Relaxed structures from a DFT study of interstitial H in amorphous In-Ga-Mg oxide (In:Ga:Mg = 1:1:1)

They can include metastable forms and reference structures, such as a clean host or a free molecule. Learned potentials proposed many of the starting structures, and made any amorphous part.

A periodic cell (Ga22HIn22Mg22O88, charge +1), relaxed in HSE06:
155
Lattice="12.3275 0 0 0 12.3275 0 0 0 12.3275" pbc="T T T"
O 1.496 8.036 0.026
O 11.207 3.591 0.213
In 1.06 3.307 0.356
Mg 3.11 9.145 0.515
Mg 7.63 1.539 0.82
In 4.168 3.828 0.82
O 6.632 10.121 0.798
Mg 2.172 12.297 0.794
O 5.854 2.536 0.873
In 11.266 5.646 0.931
In 6.541 7.949 0.927
O 4.111 12.245 0.88
Mg 2.388 6.524 1.043
O 4.411 7.75 0.963
O 11.108 0.983 1.248
O 0.932 5.217 1.334
Ga 10.178 8.75 1.312
O 7.149 5.28 1.448
O 8.595 7.863 1.42
O 11.512 10.161 1.52
O 2.495 3.018 1.891
O 11.435 7.484 1.898
In 10.007 11.735 1.905
Mg 10.361 3.116 2.048
O 7.901 0.099 2.248
O 8.513 2.541 2.25
O 2.783 9.729 2.425
Ga 7.326 10.721 2.399
In 6.752 3.625 2.575
O 9.989 5.079 2.558
Mg 8.337 6.347 2.638
Mg 4.23 11.358 2.625
O 1.416 12.15 2.702
O 12.21 3.103 2.782
O 4.752 4.203 2.836
O 9.057 10.046 2.815
Mg 0.755 10.258 2.893
O 2.8 6.476 3.032
O 6.319 7.351 2.99
In 12.267 1.165 3.228
In 1.384 4.487 3.325
Mg 3.675 2.524 3.372
Mg 4.768 6.092 3.379
Ga 2.698 8.26 3.58
O 5.961 10.438 3.573
Ga 11.794 7.263 3.691
O 10.343 0.381 3.903
O 4.02 0.622 3.885
O 0.864 8.423 4.021
In 8.41 1.44 4.124
Ga 5.836 8.659 4.125
Ga 10.068 4.863 4.43
O 12.057 5.57 4.383
O 10.14 7.878 4.362
Ga 9.981 9.709 4.396
O 11.675 10.46 4.42
O 6.766 2.87 4.532
O 9.892 3.023 4.616
O 8.292 5.647 4.562
O 2.598 3.447 4.724
O 4.117 8.48 4.758
Mg 2.255 12.311 4.775
O 0.434 0.748 5.281
O 5.232 5.846 5.339
O 2.068 10.436 5.268
O 7.224 0.303 5.514
In 5.13 0.702 5.633
O 6.952 8.579 5.611
Ga 11.124 12.063 5.648
Ga 0.478 9.632 5.741
O 9.28 10.791 5.676
Mg 7.018 10.617 5.822
In 6.907 4.482 5.901
In 8.736 7.238 5.943
In 3.662 4.627 6.068
Mg 0.046 5.19 6.412
O 10.289 5.263 6.392
O 1.985 5.654 6.403
O 3.086 0.727 6.521
O 5.08 11.001 6.468
In 10.449 2.855 6.578
In 3.481 9.725 6.557
Mg 5.727 7.308 6.702
O 10.269 0.832 6.933
O 0.644 8.256 6.926
O 11.892 10.802 6.948
In 1.38 1.755 6.985
O 0.07 3.302 6.956
O 9.924 8.526 7.038
O 5.261 3.809 7.073
O 7.433 6.151 7.247
O 8.481 3.422 7.258
O 3.618 7.806 7.387
Mg 7.421 0.397 7.543
Ga 9.495 10.23 7.468
Ga 1.784 6.976 7.617
O 5.58 1.113 7.68
O 7.67 10.706 7.729
H 8.246 2.735 7.93
O 0.04 6.056 8.207
Mg 11.406 7.846 8.168
Mg 4.213 12.067 8.184
In 9.164 5.233 8.387
O 2.613 10.586 8.415
Ga 4.904 2.663 8.462
O 3.095 3.058 8.647
O 5.988 8.152 8.593
O 0.719 0.734 8.761
Mg 10.254 0.647 8.901
O 8.371 1.372 8.914
In 0.483 10.91 8.855
O 10.227 10.962 9.015
Ga 6.684 9.812 9.058
O 9.819 7.076 9.17
Ga 4.098 7.633 9.166
Mg 6.595 6.405 9.435
O 2.254 6.76 9.44
O 10.609 4.09 9.523
O 5.356 10.932 9.54
Ga 12.247 4.961 9.669
O 4.691 5.942 9.66
O 0.194 8.94 9.713
O 7.7 4.862 9.793
O 3.56 0.402 10.077
In 2.005 1.826 10.077
O 5.736 2.544 10.111
Mg 3.15 4.624 10.211
Ga 7.432 1.956 10.326
O 7.973 9.92 10.422
In 3.458 10.623 10.389
O 1.158 3.89 10.506
O 10.71 1.46 10.594
Ga 1.121 7.592 10.616
O 3.869 8.592 10.722
Ga 9.979 10.402 10.791
Ga 10.29 7.134 10.874
O 12.053 6.352 10.985
Ga 10.2 3.143 11.062
O 11.766 11.239 11.063
O 3.343 2.776 11.528
O 6.587 6.873 11.463
O 6.901 0.503 11.553
O 8.424 2.881 11.633
Mg 4.62 6.824 11.565
In 4.794 1.185 11.683
O 10.5 8.794 11.696
Ga 7.428 11.064 11.743
Ga 11.678 0.578 11.842
In 7.729 5.083 11.83
O 1.073 1.26 12.004
O 9.642 5.86 11.978
O 2.096 10.652 11.985
O 3.406 5.417 12.105
Mg 0.266 9.749 12.075
O 9.219 11.332 12.246

A periodic cell (Ga22HIn22Mg22O88, charge -1), relaxed in r2SCAN:
155
Lattice="12.3275 0 0 0 12.3275 0 0 0 12.3275" pbc="T T T"
O 11.217 3.528 0.229
O 5.998 3.303 0.284
In 1.074 3.287 0.363
Mg 7.975 1.337 0.485
Mg 3.231 9.103 0.52
O 6.643 9.919 0.689
In 4.116 4.15 0.811
In 11.184 5.617 0.869
In 6.656 7.731 0.904
O 4.226 0.352 1.005
O 4.509 7.665 1.007
Mg 2.346 12.324 0.959
Mg 2.185 6.651 1.075
O 11.157 0.914 1.209
O 0.866 5.204 1.286
Ga 10.269 8.677 1.299
O 8.724 7.75 1.361
O 11.533 10.119 1.514
O 7.228 5.41 1.572
O 2.605 3.078 1.844
In 10.019 11.677 1.832
O 11.538 7.425 1.901
O 8.554 2.479 2.011
O 7.82 0.023 2.125
Mg 10.392 3.127 2.132
Ga 7.405 10.564 2.216
O 2.337 9.266 2.268
In 6.733 3.581 2.44
H 5.766 1.876 2.509
Mg 5.229 0.041 2.595
O 10.018 5.082 2.598
O 12.324 3.028 2.672
O 9.1 9.975 2.743
O 1.383 12.056 2.728
O 4.79 4.393 2.813
Mg 8.408 6.421 2.781
Mg 0.691 10.14 2.927
O 6.495 7.515 3.032
O 2.684 6.352 3.06
In 12.24 1.113 3.249
Mg 3.849 2.602 3.347
In 1.435 4.487 3.29
Mg 4.805 6.305 3.407
O 6.031 10.613 3.428
Ga 11.721 7.138 3.72
Ga 2.558 8.141 3.681
O 10.286 0.319 3.835
In 8.365 1.443 3.931
O 4.03 0.706 3.996
Ga 5.814 8.888 4.017
O 0.74 8.276 4.208
O 10.031 7.792 4.288
O 12.055 5.465 4.422
Ga 9.947 9.625 4.369
O 11.626 10.398 4.405
O 10.011 2.943 4.468
O 6.992 3.023 4.461
Ga 10.078 4.816 4.483
O 4.198 8.198 4.541
Mg 2.253 12.162 4.598
O 2.636 3.416 4.692
O 8.357 5.669 4.662
O 2.035 10.275 5.244
O 0.354 0.633 5.292
O 7.226 0.349 5.405
O 5.268 5.887 5.399
O 6.897 8.667 5.556
O 9.272 10.746 5.642
Ga 11.006 12.007 5.619
In 5.04 0.414 5.787
Ga 0.405 9.549 5.752
In 6.935 4.481 5.939
Mg 7.153 10.682 5.933
In 3.679 4.645 5.983
In 8.507 7.333 5.968
O 5.153 10.685 6.252
Mg 0.131 5.044 6.438
O 10.383 5.019 6.422
O 2.024 5.687 6.441
Mg 5.24 7.69 6.413
O 2.965 0.267 6.47
In 10.438 2.79 6.53
O 10.031 0.772 6.935
O 0.107 3.131 6.908
In 3.253 10.361 6.936
In 1.426 1.566 7.04
O 5.206 3.695 6.99
O 0.495 8.21 6.963
O 9.896 8.465 6.995
O 11.744 10.753 6.958
Mg 7.769 1.277 7.109
O 8.38 3.223 7.21
O 7.499 6.062 7.345
O 3.474 8.09 7.384
Ga 9.615 10.206 7.474
O 5.745 1.024 7.632
Ga 1.769 7.073 7.586
O 7.784 10.533 7.785
Mg 11.295 7.7 8.149
O 0.007 5.968 8.196
Ga 4.752 2.475 8.268
O 2.931 2.708 8.349
In 9.174 5.073 8.262
O 5.935 8.097 8.496
O 2.36 10.402 8.786
O 0.777 0.626 8.857
Mg 9.991 0.584 8.979
In 0.276 10.853 8.987
O 8.106 1.141 9.072
O 9.695 6.93 9.145
Ga 4.044 7.71 9.129
Ga 6.896 9.562 9.056
O 10.265 10.949 9.098
Mg 6.525 6.258 9.249
O 2.188 6.84 9.424
Mg 6.169 0.343 9.485
O 10.581 3.967 9.471
Ga 12.193 4.893 9.649
O 4.588 5.959 9.583
O 12.238 8.818 9.609
O 7.605 4.607 9.71
O 5.745 2.414 9.848
Ga 7.556 2.755 9.78
O 5.829 10.778 10
In 2.134 1.72 10.097
O 3.906 0.465 10.191
Mg 3.007 4.794 10.255
O 1.14 3.855 10.449
In 3.638 10.748 10.413
Ga 0.929 7.603 10.546
O 8.145 9.64 10.467
O 10.76 1.384 10.583
O 4.001 8.663 10.721
Ga 10.133 7.05 10.863
Ga 9.971 10.294 10.862
O 11.946 6.281 10.979
Ga 10.261 3.084 11.069
O 11.842 11.135 11.159
O 3.362 2.994 11.399
O 6.577 6.687 11.362
O 8.466 2.831 11.468
Mg 4.606 6.882 11.518
O 6.753 0.398 11.567
Ga 7.233 10.911 11.556
O 10.496 8.676 11.715
Ga 11.787 0.534 11.817
In 4.916 1.548 11.791
In 7.561 4.872 11.925
O 9.536 5.661 11.881
O 1.185 1.221 12.031
O 3.218 5.629 12.057
O 2.338 10.731 12.104
O 1.492 8.102 12.2
O 9.12 11.362 12.182
Mg 0.498 9.828 12.264

A periodic cell (Ga22HIn22Mg22O88, charge -1), relaxed in HSE06:
155
Lattice="12.3275 0 0 0 12.3275 0 0 0 12.3275" pbc="T T T"
O 11.201 3.52 0.247
O 6.028 3.232 0.316
In 1.042 3.269 0.383
Mg 7.833 1.449 0.532
Mg 3.227 9.099 0.519
O 6.657 9.933 0.679
In 4.133 4.108 0.793
In 11.175 5.608 0.889
In 6.66 7.755 0.897
O 4.22 0.385 1.03
O 4.529 7.7 0.989
Mg 2.351 12.321 0.962
Mg 2.175 6.628 1.053
O 11.2 0.868 1.201
O 0.852 5.193 1.282
Ga 10.271 8.672 1.279
O 8.711 7.779 1.389
O 11.52 10.113 1.51
O 7.239 5.394 1.574
O 2.597 3.084 1.821
In 9.993 11.693 1.798
O 11.522 7.416 1.902
O 8.55 2.5 2.044
O 7.822 0.045 2.102
Mg 10.385 3.144 2.179
Ga 7.398 10.591 2.205
O 2.326 9.284 2.256
In 6.733 3.601 2.477
Mg 5.204 0.045 2.617
H 5.803 1.86 2.558
O 10.02 5.094 2.617
O 0 3.01 2.679
O 9.085 10.014 2.747
O 1.386 12.059 2.732
O 4.788 4.388 2.787
Mg 8.401 6.425 2.781
Mg 0.681 10.146 2.925
O 2.679 6.361 3.033
O 6.477 7.508 3.017
In 12.229 1.092 3.241
Mg 3.827 2.604 3.332
In 1.423 4.493 3.278
Mg 4.798 6.301 3.387
O 6.018 10.611 3.408
Ga 11.716 7.153 3.724
Ga 2.554 8.144 3.65
O 10.278 0.326 3.827
In 8.362 1.448 3.934
O 4.02 0.72 4.013
Ga 5.81 8.886 3.999
O 0.743 8.288 4.189
O 10.045 7.823 4.309
Ga 9.946 9.653 4.349
O 12.06 5.478 4.42
O 11.629 10.407 4.411
O 7.014 3.05 4.481
O 10.01 2.958 4.468
Ga 10.08 4.832 4.503
O 4.189 8.207 4.52
Mg 2.239 12.161 4.607
O 2.645 3.46 4.659
O 8.369 5.697 4.677
O 0.347 0.634 5.286
O 2.031 10.278 5.262
O 7.221 0.359 5.4
O 5.266 5.892 5.386
O 6.884 8.672 5.544
Ga 11.011 12.004 5.623
O 9.28 10.745 5.652
In 5.029 0.41 5.792
Ga 0.406 9.544 5.752
Mg 7.148 10.69 5.939
In 6.936 4.497 5.951
In 3.684 4.657 5.962
In 8.494 7.352 5.977
O 5.144 10.696 6.261
Mg 0.145 5.024 6.446
O 10.399 5 6.431
Mg 5.221 7.697 6.392
O 2.955 0.267 6.469
In 10.446 2.783 6.513
O 2.036 5.669 6.463
O 10.046 0.777 6.936
O 0.11 3.107 6.898
O 0.485 8.177 6.933
In 3.248 10.366 6.935
O 5.194 3.723 6.996
O 9.869 8.456 7.027
O 11.754 10.745 6.961
Mg 7.758 1.302 7.101
In 1.414 1.54 7.061
O 8.396 3.231 7.2
O 7.515 6.055 7.346
O 3.472 8.089 7.383
Ga 9.607 10.201 7.477
O 5.737 1.043 7.617
Ga 1.766 7.064 7.587
O 7.778 10.526 7.781
Mg 11.296 7.677 8.133
O 0.023 5.947 8.203
Ga 4.75 2.49 8.263
O 2.929 2.676 8.35
In 9.181 5.052 8.264
O 5.937 8.089 8.495
O 2.363 10.409 8.778
O 0.792 0.614 8.872
Mg 9.976 0.577 8.978
In 0.277 10.844 8.982
O 8.1 1.157 9.062
O 9.719 6.888 9.142
Ga 4.048 7.7 9.122
Ga 6.883 9.566 9.052
O 10.264 10.946 9.093
Mg 6.523 6.25 9.252
O 2.19 6.847 9.422
Mg 6.174 0.344 9.466
O 10.586 3.968 9.504
O 4.59 5.96 9.596
O 12.239 8.807 9.581
O 7.609 4.603 9.718
Ga 12.202 4.885 9.663
O 5.743 2.402 9.84
Ga 7.547 2.753 9.802
O 5.824 10.789 9.986
In 2.145 1.722 10.103
O 3.891 0.449 10.208
Mg 3.015 4.796 10.284
O 8.137 9.644 10.448
In 3.638 10.737 10.403
O 1.149 3.853 10.476
Ga 0.927 7.608 10.534
O 10.759 1.364 10.584
O 4.005 8.665 10.701
Ga 9.979 10.267 10.845
Ga 10.16 7.028 10.852
O 11.961 6.276 10.98
Ga 10.265 3.056 11.082
O 11.865 11.111 11.145
O 3.4 2.99 11.378
O 6.583 6.676 11.38
O 8.467 2.845 11.476
Mg 4.614 6.891 11.52
O 6.759 0.399 11.562
Ga 7.263 10.921 11.553
O 10.489 8.655 11.7
Ga 11.802 0.508 11.801
In 4.907 1.517 11.777
In 7.583 4.884 11.934
O 9.542 5.686 11.909
O 1.189 1.225 12.021
O 3.256 5.617 12.079
O 2.359 10.732 12.106
O 1.495 8.1 12.188
O 9.139 11.307 12.171
Mg 0.519 9.833 12.288

A periodic cell (Ga22HIn22Mg22O88, charge -1), relaxed in r2SCAN:
155
Lattice="12.3275 0 0 0 12.3275 0 0 0 12.3275" pbc="T T T"
O 11.282 3.571 0.164
In 1.152 3.246 0.385
Mg 3.14 9.164 0.49
Mg 7.655 1.579 0.614
O 6.59 10.016 0.698
In 11.347 5.643 0.837
O 5.894 2.598 0.936
In 4.228 3.93 0.926
In 6.563 7.886 0.933
Mg 2.126 12.229 0.857
Mg 2.438 6.576 1.046
O 4.386 7.724 0.982
O 4.052 12.172 0.986
O 11.108 0.971 1.173
O 1.014 5.202 1.261
O 8.659 7.793 1.349
Ga 10.212 8.691 1.286
O 7.2 5.246 1.48
O 11.493 10.128 1.501
In 9.974 11.704 1.736
O 2.608 2.986 1.939
O 11.516 7.462 1.855
Mg 10.414 3.151 2.001
O 7.894 0.131 2.101
O 8.572 2.549 2.104
Ga 7.282 10.766 2.219
O 2.74 9.707 2.428
O 10.082 5.091 2.509
O 12.309 3.08 2.624
Mg 8.412 6.34 2.624
O 8.994 10.065 2.748
Mg 4.174 11.289 2.7
O 1.283 12.091 2.703
In 6.821 3.672 2.76
O 4.765 4.317 2.918
Mg 0.688 10.196 2.88
O 2.736 6.475 3.048
O 6.453 7.349 2.986
In 12.19 1.177 3.242
In 1.447 4.527 3.285
O 5.928 10.496 3.405
Mg 4.752 6.237 3.48
Mg 3.668 2.484 3.574
Ga 2.686 8.281 3.646
Ga 11.786 7.247 3.671
O 10.316 0.287 3.828
O 3.849 0.466 3.906
In 8.483 1.384 3.9
O 0.835 8.415 3.998
Ga 5.94 8.765 3.992
O 10.131 7.926 4.274
Ga 9.951 9.759 4.312
Ga 10.185 4.85 4.404
O 12.103 5.565 4.374
O 11.664 10.45 4.427
O 10.04 2.968 4.458
O 8.469 5.73 4.548
O 4.279 8.227 4.581
Mg 2.105 12.194 4.675
O 2.402 3.452 4.799
H 5.78 2.815 4.906
O 4.876 2.632 5.236
O 0.325 0.731 5.3
O 2.082 10.291 5.261
O 7.235 0.505 5.375
O 5.275 5.868 5.413
O 6.977 8.688 5.527
In 4.953 0.523 5.75
Ga 0.442 9.586 5.744
O 9.286 10.808 5.67
Ga 11.046 12.034 5.675
In 7.036 4.559 5.805
In 8.642 7.384 5.88
Mg 7.127 10.751 5.925
In 3.779 4.488 6.062
O 5.173 10.812 6.279
Mg 0.226 5.08 6.408
O 10.451 5.067 6.368
Mg 5.227 7.725 6.387
O 2.914 0.325 6.497
In 10.471 2.835 6.514
O 2.156 5.664 6.462
O 0.527 8.141 6.828
O 10.06 0.82 6.946
In 3.288 10.419 6.949
In 1.444 1.668 7.047
O 0.109 3.201 7.009
O 9.968 8.501 6.992
O 11.869 10.8 6.967
Mg 7.73 1.388 7.119
O 8.396 3.286 7.055
O 7.632 6.089 7.211
O 3.488 8.144 7.389
O 5.425 4.224 7.496
Ga 9.537 10.189 7.479
O 5.741 1.173 7.646
Ga 1.84 7.075 7.553
O 7.724 10.472 7.773
Mg 11.394 7.731 8.114
In 9.244 5.135 8.229
O 0.089 5.984 8.181
Ga 4.895 2.671 8.345
O 3.051 2.829 8.383
O 5.922 8 8.415
Mg 6.268 5.79 8.708
O 2.355 10.439 8.764
O 0.811 0.696 8.864
Mg 9.946 0.609 8.961
Ga 6.858 9.47 9.05
In 0.298 10.919 8.994
O 10.233 10.962 9.041
O 8.089 1.242 9.073
O 9.827 6.962 9.11
Ga 4.091 7.692 9.125
O 2.255 6.858 9.402
Mg 6.077 0.382 9.499
O 10.615 4.034 9.479
Ga 12.289 4.877 9.614
O 7.637 4.642 9.661
O 4.591 5.944 9.666
O 0.014 8.839 9.658
Ga 7.524 2.783 9.903
O 5.724 2.47 10.017
O 5.82 10.75 9.963
In 2.197 1.721 10.081
O 3.926 0.412 10.206
Mg 3.115 4.689 10.296
O 1.235 3.849 10.446
O 8.127 9.598 10.439
In 3.606 10.705 10.405
O 10.678 1.436 10.557
Ga 1.062 7.597 10.565
O 3.992 8.649 10.714
Ga 10.311 7.102 10.804
Ga 9.93 10.293 10.8
O 12.073 6.276 10.962
Ga 10.243 3.141 11.059
O 11.753 11.194 11.095
O 3.38 2.822 11.55
O 6.592 6.831 11.481
Mg 4.657 6.853 11.517
Ga 7.237 10.91 11.521
O 6.747 0.388 11.555
O 8.429 2.987 11.56
O 10.581 8.721 11.7
Ga 11.72 0.584 11.773
In 7.727 5.151 11.826
O 9.677 5.785 11.882
O 1.134 1.213 11.984
In 4.813 1.228 11.993
O 2.111 10.656 11.965
O 3.442 5.45 12.119
Mg 0.289 9.721 12.093
O 9.098 11.278 12.145
O 1.51 8.043 12.294

A periodic cell (Ga22HIn22Mg22O88, charge -1), relaxed in HSE06:
155
Lattice="12.3275 0 0 0 12.3275 0 0 0 12.3275" pbc="T T T"
O 11.267 3.564 0.176
In 1.132 3.238 0.388
Mg 3.133 9.162 0.495
Mg 7.644 1.594 0.627
O 6.61 10.024 0.696
In 11.338 5.629 0.85
O 5.884 2.596 0.944
In 4.218 3.915 0.928
In 6.563 7.905 0.935
Mg 2.127 12.227 0.86
Mg 2.433 6.569 1.032
O 4.391 7.743 0.969
O 4.044 12.192 1.007
O 11.114 0.935 1.167
O 1.003 5.193 1.255
Ga 10.229 8.671 1.267
O 8.656 7.825 1.382
O 7.236 5.236 1.476
O 11.483 10.114 1.503
In 9.963 11.693 1.725
O 2.593 2.989 1.926
O 11.512 7.444 1.861
Mg 10.399 3.155 2.028
O 7.897 0.136 2.095
O 8.555 2.547 2.132
Ga 7.276 10.779 2.224
O 2.732 9.711 2.425
O 10.087 5.088 2.518
O 12.3 3.06 2.63
Mg 8.42 6.343 2.62
Mg 4.156 11.295 2.708
O 1.277 12.088 2.7
In 6.819 3.692 2.762
O 8.979 10.101 2.775
O 4.769 4.322 2.897
Mg 0.685 10.198 2.886
O 2.734 6.482 3.026
O 6.438 7.356 2.973
In 12.182 1.16 3.238
In 1.428 4.528 3.267
O 5.911 10.491 3.387
Mg 4.751 6.238 3.461
Mg 3.648 2.486 3.566
Ga 2.686 8.277 3.626
Ga 11.784 7.26 3.68
O 10.319 0.285 3.826
O 3.834 0.468 3.914
In 8.496 1.371 3.902
O 0.839 8.421 3.993
Ga 5.929 8.766 3.986
O 10.148 7.956 4.296
Ga 9.954 9.783 4.313
Ga 10.194 4.858 4.416
O 12.103 5.573 4.37
O 11.671 10.456 4.439
O 10.025 2.976 4.461
O 8.5 5.767 4.554
O 4.27 8.233 4.572
Mg 2.096 12.192 4.685
O 2.415 3.505 4.761
H 5.754 2.822 4.913
O 4.855 2.624 5.222
O 0.326 0.731 5.294
O 2.083 10.294 5.273
O 7.24 0.524 5.37
O 5.28 5.878 5.398
O 6.97 8.695 5.516
In 4.935 0.531 5.749
Ga 0.45 9.585 5.75
O 9.302 10.813 5.691
Ga 11.062 12.031 5.691
In 7.059 4.566 5.764
In 8.63 7.404 5.887
Mg 7.119 10.761 5.937
In 3.789 4.511 6.022
O 5.165 10.833 6.275
O 10.469 5.041 6.376
Mg 0.245 5.053 6.419
Mg 5.22 7.724 6.378
O 2.905 0.327 6.499
In 10.477 2.828 6.502
O 2.167 5.652 6.481
O 0.528 8.128 6.816
In 3.291 10.421 6.944
O 10.091 0.827 6.953
O 0.116 3.17 6.992
O 8.407 3.296 7.046
O 9.948 8.495 7.016
O 11.897 10.801 6.975
Mg 7.704 1.419 7.117
In 1.433 1.636 7.085
O 7.637 6.072 7.194
O 3.492 8.146 7.385
O 5.397 4.218 7.473
Ga 1.843 7.072 7.549
Ga 9.522 10.184 7.489
O 5.728 1.177 7.638
O 7.713 10.457 7.771
Mg 11.396 7.711 8.099
In 9.243 5.119 8.221
O 0.105 5.968 8.184
Ga 4.88 2.672 8.336
O 3.039 2.787 8.409
O 5.922 7.998 8.411
Mg 6.255 5.756 8.679
O 2.368 10.453 8.756
O 0.83 0.678 8.895
Mg 9.932 0.607 8.957
In 0.307 10.908 8.992
O 10.228 10.963 9.038
O 8.084 1.258 9.063
O 9.846 6.928 9.105
Ga 4.097 7.682 9.118
Ga 6.846 9.471 9.054
O 2.26 6.877 9.393
Mg 6.063 0.391 9.5
O 10.618 4.042 9.501
Ga 12.295 4.877 9.627
O 0.017 8.835 9.643
O 7.636 4.643 9.662
O 4.593 5.937 9.669
Ga 7.514 2.786 9.912
O 5.721 2.47 9.998
O 5.82 10.759 9.964
In 2.215 1.708 10.102
O 3.928 0.396 10.239
Mg 3.131 4.668 10.325
O 8.124 9.612 10.431
In 3.608 10.694 10.4
O 1.24 3.851 10.468
O 10.675 1.426 10.556
Ga 1.064 7.602 10.553
O 4.003 8.651 10.695
Ga 10.337 7.094 10.791
Ga 9.931 10.29 10.793
O 12.085 6.279 10.961
Ga 10.242 3.125 11.062
O 11.761 11.184 11.086
O 6.593 6.832 11.509
Mg 4.661 6.859 11.518
Ga 7.245 10.919 11.519
O 6.75 0.395 11.559
O 3.398 2.812 11.551
O 8.428 2.998 11.56
O 10.578 8.716 11.686
Ga 11.721 0.572 11.765
In 7.745 5.172 11.822
O 9.683 5.819 11.9
O 1.13 1.214 11.988
In 4.818 1.216 12.009
O 2.124 10.656 11.966
O 3.461 5.446 12.13
Mg 0.299 9.727 12.099
O 9.105 11.276 12.135
O 1.511 8.046 12.282
